First-principles data

Within PET-OMat-S (machine-learned potential), BaAs2P (C2/m) is found to have a softest optical mode frequency at q = 0 (negative if unstable) of 50.20 cm-1.